Computed values

- heterostructure of SiO<sub>2</sub> on 4H-SiC with (1-100) substrate orientation, Si atom (bonded to 3 C at 1.85 to 1.92 Å; 1.9 Å from the defect's centre; 5.6 Å into the 4H-SiC from the interface) at a C vacancy (charge 0; 5.6 Å into the 4H-SiC from the interface) in a stack: r2SCAN ΔSCF on HSE06 geometries (remark: atoms' shifts narrowly missed their lab check; one small model of the interface; the frozen core made Si's shifts 12% too large in test molecules) Si 2p binding energy shift with respect to the average in the interior of defect-free 4H-SiC -0.60 eV
- SiO<sub>2</sub> on (001) silicon under 1.5% in-plane biaxial compression, Si atom (bonded to 4 Si at 2.35 to 2.56 Å; 3.5 Å from the defect's centre; 7.6 Å into the Si from the interface) at a Si vacancy (charge 0; 7.7 Å into the Si from the interface) in a stack: r2SCAN ΔSCF on HSE06 geometries (remark: atoms' shifts narrowly missed their lab check; one small model of the interface; the frozen core made Si's shifts 12% too large in test molecules) Si 2p binding energy shift with respect to the average in the interior of defect-free silicon 0.16 eV
- 4H-SiC [P63mc], interstitial Ir, 4H polytype, charge +1, atom: Si with 3 C at 1.81 to 2.00 Å and 1 Ir at 2.18 Å, 2.2 Å from the defect: r2SCAN ΔSCF (remark: such values missed their lab check; the frozen core may make Si's shifts 10 to 20% too large) ΔE<sub>B</sub>(Si 2p) relative to the same site in the perfect lattice 0.36 eV, ΔE<sub>B</sub>(Si 2p) relative to the perfect-crystal Si site average 0.34 eV, initial-state component of the silicon 2p XPS chemical shift, referenced to the same crystallographic site in the defect-free host 0.66 eV, final-state term of the Si 2p CLS (referenced to the equivalent site in the defect-free bulk) -0.30 eV
- HfO2/SiO2 on Si0.75Ge0.25(001) strained to Si, Si atom (bonded to 1 O at 1.66 Å, 2 Ge at 2.35 to 2.36 Å and 1 Si at 2.42 Å; bonded to the added O; 0.7 Å into the Si0.75Ge0.25 from the Si0.75Ge0.25/SiO2 interface at the channel's lower face) at a Si dangling bond (backed by two Ge and one Si) with added OH (charge 0; 0.3 Å into the amorphous SiO2 from the Si0.75Ge0.25/SiO2 interface at the channel's lower face) in a stack: r2SCAN ΔSCF on HSE06 geometries (remark: atoms' shifts narrowly missed their lab check; one small model of the interface; the alloy is an ordered stand-in; the frozen core made Si's shifts 12% too large in test molecules) Si 2p BE shift (reference: mean line position inside defect-free Si<sub>0.75</sub>Ge<sub>0.25</sub>) 0.81 eV
- Si(001)–Si<sub>3</sub>N<sub>4</sub> interface, Si atom (bonded to 4 Si at 2.35 to 2.38 Å; 3.8 Å from the defect's centre; 9.3 Å into the Si from the interface) at a Si vacancy (charge 0; 9.3 Å into the Si from the interface) in a stack: PBEsol ΔSCF on HSE06 geometries (remark: atoms' shifts narrowly missed their lab check; one small model of the interface; the frozen core made Si's shifts 12% too large in test molecules) Si 2p binding energy shift with respect to the average in the interior of defect-free silicon -0.13 eV, ΔE<sub>init</sub>(Si 2p) relative to the mean binding energy inside the defect-free Si -0.05 eV, final-state contribution to the Si 2p core-level shift relative to the mean line inside defect-free Si -0.08 eV
- Hf<sub>0.5</sub>Zr<sub>0.5</sub>O<sub>2</sub>/SiO<sub>2</sub> bilayer on (001) silicon, Si atom (bonded to 4 O at 1.57 to 1.70 Å; 3.5 Å from the defect's centre; 0.9 Å into the amorphous Hf0.5Zr0.5O2 from the SiO2/Hf0.5Zr0.5O2 interface nearest the channel's lower face) at an O vacancy (charge +2; 2.3 Å into the amorphous SiO2 from the SiO2/Hf0.5Zr0.5O2 interface nearest the channel's lower face) in a stack: r2SCAN ΔSCF on HSE06 geometries (remark: atoms' shifts narrowly missed their lab check; one small model of the interface; includes a wider rearrangement of the stack; atoms move off their sites; a final state kept from drawing electrons into an empty level; the frozen core made Si's shifts 12% too large in test molecules) Si 2p chemical shift relative to the same atom in the absence of the defect -0.27 eV
- zinc blende GaAs, Si–Se defect pair (SiAs–SeAs), charge 0, atom: Si with 4 Ga at 2.37 to 2.38 Å, part of the defect: PBEsol ΔSCF on r2SCAN geometries (remark: such values missed their lab check; one k-point can split like atoms by about 0.3 eV; the frozen core may make Si's shifts 10 to 20% too large; less sure, as charge may have moved towards the hole) Si 2p binding energy minus that of silicon substituting for gallium in charge state +1 -2.42 eV
- monoclinic HfO<sub>2</sub>(001) film on an amorphous SiO<sub>2</sub> substrate, Si atom (bonded to 3 O at 1.62 to 1.66 Å and 1 Si at 2.36 Å; 1.6 Å from the defect's centre; 2.9 Å into the amorphous SiO2 from the interface) at an O vacancy (charge 0; 2.0 Å into the amorphous SiO2 from the interface) in a stack: r2SCAN ΔSCF on HSE06 geometries (remark: atoms' shifts narrowly missed their lab check; one small model of the interface; the frozen core made Si's shifts 12% too large in test molecules) core-level shift (CLS) of Si 2p from its mean binding energy inside the pristine (defect-free) amorphous SiO<sub>2</sub> -1.49 eV